1. SrSn (Cmcm): derived from the RPA on formation and cohesion (on PBEsol's orbitals) formation energy of a compound per Sr atom by the RPA -1.52 eV